Computed values

LaCuP2 (space group I-4m2, #119) by PET-OMat-S (machine-learned potential) -> Hill shear modulus 58.94 GPa, E_Hill 143.9 GPa, elastic modulus C11 157.8 GPa, elastic modulus C12 66.65 GPa, elastic modulus C13 48.55 GPa, elastic modulus C33 135.8 GPa
CdZn3S3Se (space group R3m) by SevenNet-0 (machine-learned potential) -> average volume per atom 22.5 Å³/atom
Ta2CN (space group Cmc2_1, #36) by r2SCAN meta-GGA -> theoretical density 14.51 g cm⁻³, mean nearest-neighbor separation 2.233 Å, lattice constant a 5.733 Å, b-axis lattice constant 5.978 Å, unit-cell parameter c 5.180 Å, mean distance between the tantalum site and the 6 closest atoms 2.244 Å
VPd2 (space group Immm, #71), -1.6% uniaxial strain along [001] by HSE06 hybrid DFT -> N(E) within ~0.2 eV of EF 0.625 states/eV per atom, average Fermi velocity 5.403 10⁵ m/s, strain-induced change in total energy 1.702 meV per atom, axial stress under uniaxial loading (tensile positive) -2.621 GPa
C3Ge2Si (space group P3m1) by DFT (PBEsol) -> softest optical mode frequency at q = 0 (negative if unstable) 140.0 cm^-1, isotropic average of the lattice thermal conductivity tensor at 300 K 186.0 W/(m·K), lattice thermal conductivity perpendicular to the c axis at 300 K 204.5 W/(m·K), κph ∥ c at 300 K 149.0 W/(m·K), isotopically pure lattice thermal conductivity κ_pure at 300 K, averaged over x, y and z 326.9 W/(m·K)
GeSi8C (space group R3m, #160), +1.5% biaxial strain in the (10-10) plane by r2SCAN+SOC -> average volume per atom 18.8 Å³/atom
SrGa2 (space group P6/mmm, #191), on the lattice of LaGa2 by DFT (PBEsol) -> theoretical Eg 0.00 eV
BaAgAuF6 (space group C2) by DFT (PBEsol) -> compression modulus 37 GPa
LaIrGa5 (space group P4/mmm, #123) by HSE03 -> average volume per atom 19.6 Å³/atom
SrZn2O3 (space group Immm, #71) by r2SCAN meta-GGA -> average volume per atom 12.3 Å³/atom
Sr2Ga3Al5 (space group P-4m2, #115) by r2SCAN meta-GGA -> intrinsic resistivity at 300 K 24.1 micro-ohm cm
In4Ni4BiSb3 (space group P-43m, #215) by DFT (PBEsol) (remark: without LO-TO splitting) -> top zone-centre optical mode 187 cm^-1